formula; case; theory; remark; Ru 3d5/2 binding energy (referenced to the Fermi level, calibrated to one measured line) [eV]; Ru 3d5/2 CLS relative to the substrate component [eV]
adsorbate-free Ru (0001) facet; "surface Ru atom (bonded to 9 Ru, and to C of the adsorbate; 0.1 Å above the adsorbate-free surface's top heavy atom; one of 2 alike) beside the adsorbed product of the step Co(C5H5)(CO)* → Co(C5H5)* + CO* (earlier: CoCp(CO)2 dissociates at its bond to CO), surface coverage 0.99 nm⁻²"; PBEsol ΔSCF on r2SCAN+rVV10 geometries; "its lab check passed, but had no case like this; not fully relaxed in its magnetic state; may be in another magnetic state; the product may have lower forms"; 279.91; -0.09